Simulation summary

With a dielectric-dependent hybrid + SOC, we obtain for the SrSnO3/Ba0.5Sr0.5Zr0.75Sn0.25O3 heterojunction, (001) orientation, at the in-plane lattice constant of SrHf0.75Ti0.25O3 (remark: this method failed a lab check: barrier for electrons) a CBO (second layer − the first layer) of 1.95 eV.
With HSE06 + SOC, we obtain for the Ga0.9375Al0.0625N/Ga0.875In0.125N heterojunction, (0001) orientation, at the in-plane lattice constant of GaN a CBO (second layer − the first layer) of -0.409 eV, a calculated band gap of the first layer of 3.35 eV and a calculated band gap of the second layer of 2.75 eV.
With HSE06 + SOC, we obtain for the Ga0.75In0.25As/Al0.125Ga0.875As0.75Sb0.25 heterojunction, (001) orientation, at the in-plane lattice constant of GaAs a CBO (second layer − the first layer) of 0.370 eV, a VBO (first layer − the second layer) of -0.220 eV, a calculated band gap of the first layer of 0.950 eV and a calculated band gap of the second layer of 1.10 eV.
Calculations on the Pb0.5Ba0.5SnO3/Pb0.5Sr0.5HfO3 heterojunction, (001) orientation, at the in-plane lattice constant of KTa0.75Nb0.25O3 with a dielectric-dependent hybrid + SOC (remark: this method failed a lab check: barrier for electrons) yield a CBO (second layer − the first layer) of 1.25 eV.
Calculations on the Ge0.84375Si0.15625/Ge0.71875Si0.28125 heterojunction, (001) orientation, at the in-plane lattice constant of Si with HSE06 + SOC yield a CBO (second layer − the first layer) of -0.0548 eV, a VBO (first layer − the second layer) of 0.133 eV, a calculated band gap of the first layer of 0.552 eV and a calculated band gap of the second layer of 0.630 eV.
With HSE06 + SOC, we obtain for In0.8125Ga0.1875Sb/InSb on InSb(001) (remark: a layer has next to no gap) a CBO (second layer − the first layer) of 0.0590 eV, a VBO (first layer − the second layer) of 0.0524 eV, a calculated band gap of the first layer of -0.0343 eV and a calculated band gap of the second layer of 0.0771 eV.
Calculations on In0.1875Ga0.8125N/GaN on GaN(0001) with HSE06 + SOC yield a CBO (second layer − the first layer) of 0.532 eV and a calculated band gap of the second layer of 3.22 eV.
With HSE06 + SOC, we obtain for the ZnTe0.3125S0.6875/ZnTe0.375Se0.625 heterojunction, (001) orientation, at the in-plane lattice constant of ZnSe a CBO (second layer − the first layer) of 0.129 eV, a VBO (first layer − the second layer) of -0.281 eV, a calculated band gap of the first layer of 2.03 eV and a calculated band gap of the second layer of 1.88 eV.
Calculations on the InP0.9375As0.0625/In0.625Ga0.375As0.875P0.125 heterojunction, (110) orientation, at the in-plane lattice constant of InP with HSE06 + SOC yield a CBO (second layer − the first layer) of -0.272 eV, a VBO (first layer − the second layer) of -0.374 eV, a calculated band gap of the first layer of 1.31 eV and a calculated band gap of the second layer of 0.667 eV.
Calculations on the Ga0.375In0.625As/In0.625Ga0.375As0.0625P0.9375 heterojunction, (001) orientation, at the in-plane lattice constant of In0.625Al0.375As with HSE06 + SOC yield a CBO (second layer − the first layer) of 0.441 eV, a VBO (first layer − the second layer) of 0.230 eV, a calculated band gap of the first layer of 0.514 eV and a calculated band gap of the second layer of 1.19 eV.
With HSE06 + SOC, we obtain for MgS/Zn0.4375Cd0.5625S on GaAs(001) a CBO (second layer − the first layer) of -1.12 eV, a VBO (first layer − the second layer) of -0.909 eV, a calculated band gap of the first layer of 4.53 eV and a calculated band gap of the second layer of 2.51 eV.
With HSE06 + SOC, we obtain for the ZnO/Mg0.125Cd0.125Zn0.75O heterojunction, (0001) orientation, at the in-plane lattice constant of ZnO a CBO (second layer − the first layer) of -0.155 eV, a calculated band gap of the first layer of 2.47 eV and a calculated band gap of the second layer of 2.40 eV.
With HSE06 + SOC, we obtain for Si/Si0.59375Ge0.40625 on Si0.25Ge0.75(001) a CBO (second layer − the first layer) of 0.340 eV, a VBO (first layer − the second layer) of -0.195 eV, a calculated band gap of the first layer of 0.627 eV and a calculated band gap of the second layer of 0.772 eV.
Calculations on the GaP0.125As0.875/In0.125Al0.75Ga0.125P0.8125Sb0.1875 heterojunction, (001) orientation, at the in-plane lattice constant of GaAs0.5P0.5 with HSE06 + SOC yield a CBO (second layer − the first layer) of -0.352 eV, a VBO (first layer − the second layer) of 0.364 eV, a calculated band gap of the first layer of 1.54 eV and a calculated band gap of the second layer of 1.55 eV.
With a dielectric-dependent hybrid + SOC, we obtain for the NaSbO3/KTaO3 heterojunction, (001) orientation, at the in-plane lattice constant of SrTiO3 (remark: this method failed a lab check: barrier for electrons) a CBO (second layer − the first layer) of 1.05 eV.
With HSE06 + SOC, we obtain for the Al0.4375In0.5625As/GaSb0.8125As0.1875 heterojunction, (110) orientation, at the in-plane lattice constant of GaSb0.8125As0.1875 a CBO (second layer − the first layer) of 0.304 eV, a VBO (first layer − the second layer) of -0.720 eV, a calculated band gap of the first layer of 0.960 eV and a calculated band gap of the second layer of 0.544 eV.
Calculations on the Ga0.5In0.5As/Al0.375In0.625As heterojunction, (001) orientation, at the in-plane lattice constant of InP with HSE06 + SOC yield a CBO (second layer − the first layer) of 0.335 eV, a VBO (first layer − the second layer) of 0.162 eV, a calculated band gap of the first layer of 0.652 eV and a calculated band gap of the second layer of 1.15 eV.
Calculations on the Ga0.3125In0.6875As/In0.1875Al0.8125As0.8125P0.1875 heterojunction, (001) orientation, at the in-plane lattice constant of In0.5Al0.5As with HSE06 + SOC yield a CBO (second layer − the first layer) of 0.801 eV, a VBO (first layer − the second layer) of 0.428 eV, a calculated band gap of the first layer of 0.479 eV and a calculated band gap of the second layer of 1.71 eV.
With a dielectric-dependent hybrid + SOC, we obtain for the AgNbO3/BiSc0.75Al0.25O3 heterojunction, (001) orientation, at the in-plane lattice constant of LaAl0.75Sc0.25O3 (remark: this method failed a lab check: barrier for electrons) a CBO (second layer − the first layer) of 1.40 eV.
Calculations on the Ga0.125In0.875As/In0.8125Al0.0625Ga0.125As0.4375Sb0.5625 heterojunction, (001) orientation, at the in-plane lattice constant of In0.875Al0.125As with HSE06 + SOC yield a CBO (second layer − the first layer) of 0.410 eV, a VBO (first layer − the second layer) of -0.549 eV, a calculated band gap of the first layer of 0.338 eV and a calculated band gap of the second layer of 0.199 eV.
With HSE06 + SOC, we obtain for Zn0.1875Cd0.8125Se/Zn0.375Cd0.125Mg0.5Se on Zn0.125Cd0.875Se(001) a CBO (second layer − the first layer) of 0.724 eV, a VBO (first layer − the second layer) of 0.276 eV, a calculated band gap of the first layer of 1.48 eV and a calculated band gap of the second layer of 2.48 eV.
With HSE06 + SOC, we obtain for the In0.25Ga0.75As0.25Sb0.75/In0.4375Ga0.5625As0.75Sb0.25 heterojunction, (001) orientation, at the in-plane lattice constant of GaSb a CBO (second layer − the first layer) of -0.406 eV, a VBO (first layer − the second layer) of 0.187 eV, a calculated band gap of the first layer of 0.323 eV and a calculated band gap of the second layer of 0.103 eV.
Calculations on InAs0.625Sb0.375/InAs0.9375Sb0.0625 on GaSb(001) with HSE06 + SOC (remark: a layer has next to no gap) yield a CBO (second layer − the first layer) of -0.162 eV, a VBO (first layer − the second layer) of 0.349 eV, a calculated band gap of the first layer of 0.0221 eV and a calculated band gap of the second layer of 0.208 eV.
With a dielectric-dependent hybrid + SOC, we obtain for the β-Ga1.5Al0.5O3/β-Al1.5In0.25Ga0.25O3 heterojunction, (−201) orientation, at the in-plane lattice constant of β-Ga2O3 a CBO (second layer − the first layer) of 0.685 eV, a calculated band gap of the first layer of 5.41 eV and a calculated band gap of the second layer of 6.25 eV.
With HSE06 + SOC, we obtain for CdSe/ZnSe on Zn0.375Cd0.25Mg0.375Se(001) a CBO (second layer − the first layer) of 0.748 eV, a VBO (first layer − the second layer) of -0.00319 eV, a calculated band gap of the first layer of 1.30 eV and a calculated band gap of the second layer of 2.04 eV. Experimentally, the interface of CdSe with ZnSe has a conduction band offset of 826 meV (in size) and a valence band offset of 230 meV (in size).
Calculations on Al0.0625Ga0.9375As0.9375Sb0.0625/In0.375Al0.625As on AlAs0.625Sb0.375(001) with HSE06 + SOC yield a CBO (second layer − the first layer) of 0.409 eV, a VBO (first layer − the second layer) of 0.492 eV, a calculated band gap of the first layer of 0.771 eV and a calculated band gap of the second layer of 1.67 eV.
With HSE06 + SOC, we obtain for the Ga0.4375In0.5625As/InP heterojunction, (110) orientation, at the in-plane lattice constant of InP a CBO (second layer − the first layer) of 0.320 eV, a VBO (first layer − the second layer) of 0.456 eV, a calculated band gap of the first layer of 0.608 eV and a calculated band gap of the second layer of 1.38 eV.
Calculations on the Ga0.5In0.5P/In0.1875Al0.75Ga0.0625As0.5625P0.4375 heterojunction, (001) orientation, at the in-plane lattice constant of GaAs with HSE06 + SOC yield a CBO (second layer − the first layer) of -0.0610 eV, a VBO (first layer − the second layer) of 0.109 eV, a calculated band gap of the first layer of 1.94 eV and a calculated band gap of the second layer of 1.99 eV.
With HSE06 + SOC, we obtain for the Ga0.25Al0.75As/GaSb0.125As0.875 heterojunction, (001) orientation, at the in-plane lattice constant of GaAs a CBO (second layer − the first layer) of -0.253 eV, a VBO (first layer − the second layer) of -0.651 eV, a calculated band gap of the first layer of 1.96 eV and a calculated band gap of the second layer of 1.06 eV.
Calculations on the ZnSe0.5S0.5/Mg0.5Zn0.5S heterojunction, (001) orientation, at the in-plane lattice constant of ZnSe0.5S0.5 with HSE06 + SOC yield a CBO (second layer − the first layer) of 0.234 eV, a VBO (first layer − the second layer) of 0.876 eV, a calculated band gap of the first layer of 2.77 eV and a calculated band gap of the second layer of 3.88 eV.
Calculations on the In0.9375Ga0.0625As0.5P0.5/In0.75Ga0.25As0.5P0.5 heterojunction, (001) orientation, at the in-plane lattice constant of InP with HSE06 + SOC yield a CBO (second layer − the first layer) of 0.0526 eV, a VBO (first layer − the second layer) of 0.0536 eV, a calculated band gap of the first layer of 0.854 eV and a calculated band gap of the second layer of 0.960 eV.
With HSE06 + SOC, we obtain for the In0.25Al0.75As0.4375Sb0.5625/InP heterojunction, (001) orientation, at the in-plane lattice constant of In0.5Al0.5As a CBO (second layer − the first layer) of -0.657 eV, a VBO (first layer − the second layer) of 0.712 eV, a calculated band gap of the first layer of 1.33 eV and a calculated band gap of the second layer of 1.39 eV.